Simulation summary

BiB2AsO6 (P1, triclinic) / r2SCAN / net magnetization 0.00 μ_B/atom
Hf9Ta3Re2 (P63/mmc, hexagonal) / PBEsol / net magnetization 0.00 μ_B/atom
YIr5 (P6/mmm) / r2SCAN / net magnetization 0.00 μ_B/atom
beta-InSe (P63/mmc) / rev-vdW-DF2 / net magnetization 0.00 μ_B/atom
Cs3PSe3 (P213, cubic) / r2SCAN+rVV10 / net magnetization 0.00 μ_B/atom
SrSiF6 (F-43m, cubic) / PBE0 / net magnetization 0.00 μ_B/atom
K5Mo11O31 (Amm2, orthorhombic) / r2SCAN (remark: the magnetic order is undecided) / net magnetization 0.01 μ_B/atom
VW2CAs (Cmcm) / r2SCAN / net magnetization 0.00 μ_B/atom
Li2SrSi2 (I4/mmm, tetragonal) / PBE / net magnetization 0.00 μ_B/atom
Sr2ZnSb2 (Ibam, orthorhombic) / r2SCAN+rVV10 / net magnetization 0.00 μ_B/atom
YFeH3 (Pm-3m, cubic) / PBE / net magnetization 0.00 μ_B/atom
BaLu2F8 (C2/m, monoclinic) / r2SCAN / net magnetization 0.00 μ_B/atom
NaGeSbO5 (C2/c, monoclinic) / r2SCAN / net magnetization 0.00 μ_B/atom
Y2Br3 (C2/m, monoclinic) / r2SCAN+rVV10 / net magnetization 0.00 μ_B/atom
Cs3Co2F9 (P1, triclinic) / r2SCAN+U (remark: the magnetic order is undecided) / net magnetization 0.57 μ_B/atom
KNbF6 (P42/mcm, tetragonal) / r2SCAN / net magnetization 0.00 μ_B/atom
beta-V2H (C2/m, monoclinic) / r2SCAN / net magnetization 0.00 μ_B/atom
LiCoSiO4 (Imma, orthorhombic) / r2SCAN / net magnetization 0.00 μ_B/atom
LaFe3Ge (Cm, monoclinic) / r2SCAN (remark: the magnetic order is undecided) / net magnetization 1.47 μ_B/atom
Ti3Ru3SiSb2 (P-62m, hexagonal) / r2SCAN / net magnetization 0.00 μ_B/atom
BaGe2S5 (P31m, trigonal) / r2SCAN+rVV10 / net magnetization 0.00 μ_B/atom
Sr2PtBi (Cmcm, orthorhombic) / PBE / net magnetization 0.00 μ_B/atom
H2B4O7 (P21, monoclinic) / r2SCAN / net magnetization 0.00 μ_B/atom
GdBi2O4Br (P4/mmm) / r2SCAN+rVV10 / net magnetization 0.00 μ_B/atom